Formula; Case; Method; Remark; E_seg relative to an interstitial site in bulk Si (negative if bound) [eV]
interstitial H at the Σ5 (210)[001] symmetric tilt grain boundary in diamond-cubic Si; most stable interstitial site, charge 0, one solute atom per 0.99 nm²; DFT-r2SCAN; not checked against measurements; -0.41